Calculated properties

| Formula | System | Functional | Remark | Result |
|---|---|---|---|---|
| amorphous In-Zn oxide (In:Zn = 2:1) | In atom (bonded to 5 O; 3.04 Å from the defect) at interstitial H (charge +1; as a hydroxyl; nearest metals In at 2.5 Å, In at 2.6 Å, Zn at 2.7 Å, In at 2.8 Å and Zn at 2.9 Å) | HSE06 on r²SCAN geometries | such values missed their lab check, which had only other elements; a learned potential made the glass; the sign means little, as η is near 1 | ¹¹⁵In nuclear quadrupole coupling constant (C_Q) -120 MHz |
| a-In–Ga–Zn–O with cation ratio In:Ga:Zn = 10:1:1 | In atom (with a share of the trapped electrons; neighbours O at 2.08, 2.17 and 2.19 Å; nearest metal In at 2.93 Å; 2.66 Å from the defect) at interstitial H (charge -1; as a hydroxyl; nearest metals In at 2.6 Å, In at 2.6 Å, In at 2.7 Å, In at 2.8 Å and In at 3.1 Å) | r²SCAN | such values missed their lab check, which had only other elements; a learned potential made the glass; it may ionize in a larger cell; metals trap two of the electrons, and in HSE06 such forms are almost never as stable as charge +1 | ¹¹⁵In nuclear quadrupole coupling constant (C_Q) -356 MHz; EFG asymmetry parameter η 0.15 |
| a-In–Ga–Zn–O with cation ratio In:Ga:Zn = 4:1:1 | In atom (bonded to 4 O; to 6 O without the defect; 2.55 Å from the defect) at an O vacancy with one H 4.1 Å away (charge -1; as H on metal; the missing O was bonded to 3 In and 1 Ga; the metals nearest to the vacant site are In at 1.6 Å, In at 1.7 Å, In at 2.5 Å, In at 3.3 Å and In at 3.4 Å) | r²SCAN | such values missed their lab check, which had only other elements; a learned potential made the glass; it may ionize in a larger cell; metals trap two of the electrons, and in HSE06 such forms are almost never as stable as charge +1 | ¹¹⁵In nuclear quadrupole coupling constant (C_Q) 224 MHz; EFG asymmetry parameter η 0.69 |
| a-In–Ga–Zn–O with cation ratio In:Ga:Zn = 2:3:1 | In atom (bonded to 5 O; 2.18 Å from the defect) at an O vacancy (charge +2; the missing O was bonded to 1 In and 2 Ga; nearest metals Ga at 2.2 Å, In at 2.2 Å, Ga at 2.8 Å, Zn at 3.0 Å and In at 3.1 Å) | r²SCAN | such values missed their lab check, which had only other elements; a learned potential made the glass | ¹¹⁵In nuclear quadrupole coupling constant (C_Q) 330 MHz; EFG asymmetry parameter η 0.89 |
| non-crystalline In-Ga oxide of metal composition In:Ga = 2:1 | In atom (bonded to 6 O; 3.44 Å from the defect) at an O vacancy holding one H (charge +1; as H on metal; the missing O was bonded to 4 In; nearest metals In at 2.0 Å, In at 2.2 Å, In at 2.3 Å, In at 2.6 Å and In at 3.6 Å) | r²SCAN | such values missed their lab check, which had only other elements; a learned potential made the glass | ¹¹⁵In nuclear quadrupole coupling constant (C_Q) -185 MHz; EFG asymmetry parameter η 0.23 |
| amorphous In-Ga oxide (In:Ga = 3:1) | In atom (bonded to 6 O; 3.83 Å from the defect) at an O vacancy (charge 0; the missing O was bonded to 3 In and 1 Ga; nearest metals In at 1.8 Å, In at 2.0 Å, Ga at 2.1 Å, In at 2.7 Å and Ga at 3.7 Å) | HSE06 on r²SCAN geometries | such values missed their lab check, which had only other elements; a learned potential made the glass; it may ionize in a larger cell | ¹¹⁵In nuclear quadrupole coupling constant (C_Q) -175 MHz |
| amorphous In-Zn oxide (In:Zn = 5:1) | In atom (bonded to 5 O; 3.22 Å from the defect) at interstitial H (charge -1; as a hydroxyl; nearest metals Zn at 2.6 Å, In at 2.6 Å, In at 2.7 Å, In at 2.8 Å and In at 2.8 Å) | LAK on r²SCAN geometries | such values missed their lab check, which had only other elements; a learned potential made the glass; it may ionize in a larger cell; metals trap two of the electrons, and in HSE06 such forms are almost never as stable as charge +1; includes a lasting rearrangement of the glass; the sign means little, as η is near 1 | ¹¹⁵In nuclear quadrupole coupling constant (C_Q) 124 MHz |
| a-In–Ga–Zn–O with cation ratio In:Ga:Zn = 3:1:1 | In atom (bonded to 5 O at 2.11 to 2.18 Å), defect-free, quenched sample 8 | r²SCAN | such values missed their lab check, which had only other elements; a learned potential made the glass | ¹¹⁵In nuclear quadrupole coupling constant (C_Q) 229 MHz; EFG asymmetry parameter η 0.06 |